First-principles data

Compound, Functional, Remark, Shortest distance to an Ir atom at the bottom of the step [Å], Atoms-in-molecules (Bader) charge at the step foot [e], "Hirshfeld spin moment, absolute value, at the step's foot [μ_B]"
single Ir adatom at a B-type step on Ir(111) with Ti in every other edge site, r2SCAN+rVV10, "the adatom is metastable, as it's lower once it enters or rearranges the surface; the added element's arrangement is assumed", 2.52, -0.38, 0.06